Q: What does DFT-PBE give for rhombohedral HgCd in R$\bar{3}$m?
A: The density of states within about 0.2 eV of the Fermi energy is 0.355 states/eV per atom and the mean Fermi velocity ⟨v$_F$⟩ is 12.36 10⁵ m/s.